{"compound": "ReLa3O6Cl3", "space_group": "P63/m, hexagonal", "method": "r²SCAN", "nearest neighbours (Re–O) [Å]": 1.92, "nearest neighbours (La–O) [Å]": 2.44, "nearest neighbours (La–Cl) [Å]": 2.97}
{"compound": "InCu2Rb3F9", "space_group": "C2/m, monoclinic", "method": "r²SCAN", "volume [Å³ per atom]": 15.2}
{"compound": "KNiIrCl6", "space_group": "P312", "method": "r2SCAN+U+rVV10", "mean electron mass [electron masses]": 17.00}
{"compound": "NaMo6Cl13", "space_group": "P-1", "method": "r2SCAN+U+rVV10", "bulk modulus [GPa]": 18}